Calculated properties

Crystal	Space group	Case	experiment	Functional	Remark	Result
W3MoSSe7	P3m1	-	-	LDA	doubtful: it includes the strain energy of another functional's geometry	formation enthalpy -0.65 eV atom⁻¹
InGaAsSb	P3m1	under +1.5% shear between [0001] and [1-100]	-	PBEsol	-	lowest ω_opt(Γ) (< 0 if imaginary) 37.45 cm^-1
Sn4S3Se5	Cm	+2% (100) biaxial strain, out-of-plane dimension fixed	-	PBE+D3(BJ)	-	mean nearest-neighbour distance 2.669 Å; shortest center-to-vertex distance in the Sn coordination polyhedron 2.611 Å; distance from Sn to its farthest first-shell neighbor 2.750 Å
WCSe	C2/m	using the WCS cell parameters	-	r2SCAN	-	mean nearest-neighbour distance 2.043 Å; mean distance d_avg of the 15 nearest atoms from the Se site 2.795 Å
GeSc2SeTe3	Imm2	-1.5% uniaxial strain along [010]	-	LDA	-	average volume per atom 25.4 Å3/atom
Ti4NiP	P4/mcc	+1.5% biaxial strain in the (100) plane	-	LDA	-	DOS within ~0.4 eV of EF 1.053 states/eV per atom
Zr3SSe2Te3	-	sheet	-	LDA	doubtful	work function Φ 5.32 eV
ZrNbNi2	Pm	-	-	r2SCAN	-	DOS within ~0.2 eV of EF 0.995 states/eV per atom; mean Fermi velocity ⟨vF⟩ 1.979 10⁵ m/s
calcium chloride	-	ultrathin sheet, uniaxial strain εyy = +3%, y in-plane and ⊥ shortest lattice vector	-	r2SCAN+D3(BJ)	-	electron affinity 2.09 eV
YTi3N4	Pm-3m	-	-	PBEsol	doubtful: it includes the strain energy of another functional's geometry	formation enthalpy -1.93 eV atom⁻¹
Zr2TiSiO8	Cmmm	-	-	r2SCAN	-	directional harmonic mean hole mass ⟨1/mh*⟩⁻¹ 1.979 m0; G_VRH 119.6 GPa; Hill-averaged Young's modulus 307.7 GPa
Cu2TaNbO6	R3	on the lattice of Na2TaNbO6	-	PBE	-	mean nearest-neighbour distance 1.972 Å; mean distance d_avg of the 6 nearest atoms from the Cu site 2.505 Å
hexagonal boron nitride	-	-	band gap = 5.96 eV (hexagonal, quasi-direct)	HSE06@PBE	-	calculated band gap 4.80 eV
NaLaTi2O6	P4/mmm	-	-	MACE-MPA-0+D3(BJ) (machine-learned potential)	-	lowest ω_opt(Γ) (< 0 if imaginary) 56.54 cm^-1
LaAlGa2S6	P4/mmm	-	-	PBEsol	-	mass per unit volume 3.946 g/cm^3; mean nearest-neighbour distance 2.569 Å; cell parameter a 4.423 Å; c lattice constant 10.71 Å; mean distance d_avg of the 12 nearest atoms from the Al site 3.609 Å
CuPt-type InGaAs2	-	-	-	PBEsol	-	average volume per atom 25.5 Å3/atom